Simulation summary

- triclinic Mg2Zn4Se3S2Te (P1, No. 1): PET-MAD-S 1.6 (machine-learned potential) average volume per atom 23.7 Å³/atom